Computed values

Within optB88-vdW on rev-vdW-DF2 geometries, an ordered monolayer of the amine C10H6F17N (R-NH2 → RNH2*, R = 1H,1H,2H,2H-perfluorodecyl) on bare (0001)-oriented cobalt surface (3.17 molecules/nm², 1 per cell) (remark: not checked against measurements; uncertain by about 0.2 μB) is found to have a change in the ferromagnetic slab's spin magnetic moment on monolayer formation of -0.3 μB per molecule.

Within BEEF-vdW on rev-vdW-DF2 geometries, an ordered monolayer of the amine C18H39N (R-NH2 → RNH2*, R = octadecyl) on bare Ni(111) (4.81 molecules per nm², 1 per cell) (remark: not checked against measurements; uncertain by about 0.2 μB) is found to have a change in the ferromagnetic slab's spin magnetic moment on monolayer formation of -0.2 μB per molecule.